DFT results

Task: estimate the the learned potential PET-MAD, at its own relaxed structure and not DFT's result for Ba$_{2}$LuO$_{5}$ (P-1).
Answer: V$_{0}$ (MLIP-relaxed structure) 16.29 Å³/atom, formation energy ΔE$_{f}$ with structures relaxed and evaluated by a machine-learned interatomic potential -2.662 eV atom⁻¹ and ΔE$_{MLIP}$ vs. competing phases (all phases MLIP-relaxed) 98 meV atom⁻¹

Q: What does r2SCAN meta-GGA give for ZrTa$_{2}$Ge$_{3}$ (P-6m2) (remark: the magnetic order is undecided)?
A: The net magnetic moment μ is 0.19 μ_B/atom.

Task: estimate the r²SCAN+rVV10 result for ScIn$_{5}$S$_{4}$ (P2/m).
Answer: volume per atom 25.6 Å³/atom

Task: estimate the r²SCAN+rVV10 result for a (213)-oriented surface of AuAs$_{3}$ (I-42d).
Answer: γ$_{surf}$ 0.41 J/m²

Task: estimate the r²SCAN+U result for VSi(BO$_{3}$)$_{2}$ (R-3).
Answer: bulk modulus B 192 GPa

Q: What does r2SCAN meta-GGA give for Ti$_{4}$In$_{3}$B$_{2}$ (Pm)?
A: The volume per atom is 15.8 Å³/atom.

Q: What does r2SCAN meta-GGA give for Mn$_{3}$Ru (P4/mmm)?
A: The shear modulus G is 77 GPa and the E-modulus is 194 GPa.

Q: What does r2SCAN meta-GGA give for La2Mo2O9 (P1)?
A: The net magnetic moment μ is 0.00 μ_B/atom.